In3AlO6 (space group P-6m2), (11-20) surface plane, 6.8 Å film
functional: vdW-DF3-opt2
E_vac − E_CBM: 5.2 eV